Computed values

compound & space group & case & functional & result \\
\hline
C8H18N2Te4 & C2/m & (100)-plane biaxial strain: -0.75% & HSE06+D3(BJ) & calculated band gap Eg 1.3 eV \\
Sc4AuHgC2 & P-6m2 & - & r2SCAN meta-GGA & ΔHf -0.7 eV/atom \\
InTlF6 & R-3 & fixed TlGaF6 cell & r2SCAN meta-GGA & C33 76.43 GPa; C44 38.24 GPa; Hill-averaged Poisson ratio 0.376; isotropic aggregate VP 3.717 km/s; transverse sound velocity vt of the polycrystalline aggregate 1.659 km/s; Debye temperature (elastic) 235.4 K \\
Cd2Pb3SnS6 & P3m1 & - & vdW-DF2 & volume per atom 27 Å³ per atom \\